- (2×1) Ge(100) with one hydrogen atom chemisorbed on each atom of the surface dimers, etch step (*Ge)Ge(OH)3 + H2O(g) → *GeH + Ge(OH)4(g) (H2O breaking the last Ge-Ge back bond; once the site has reacted with 2 H2O), cell area 1.28 nm²: RPBE//r²SCAN+rVV10 (remark: r2SCAN+rVV10 missed its lab check on barriers) intrinsic activation barrier (referenced to the adsorbed reactants) 1.58 eV, transition-state energy relative to the separated reactants 1.42 eV
- α-cristobalite SiO2(101) with 4.9 single silanols per nm², reaction O-W(NtBu)2(NMe2)* + N2H4 → O-W(NtBu)2(NHNH2)* + HNMe2 (co-reactant's ligand exchange; following O-H* + W(NtBu)2(NMe2)2 → O-W(NtBu)2(NMe2)* + HNMe2; the grafted W is bonded to one O of the surface), 1.63 nm² cell: rev-vdW-DF2//r²SCAN+rVV10 (remark: r2SCAN+rVV10 missed its lab check on barriers; a higher saddle may lie on the way; a lower path may exist) transition-state energy above the adsorbed reactants 1.18 eV, transition-state energy relative to the separated reactants 0.41 eV, reverse barrier from the adsorbed products 0.89 eV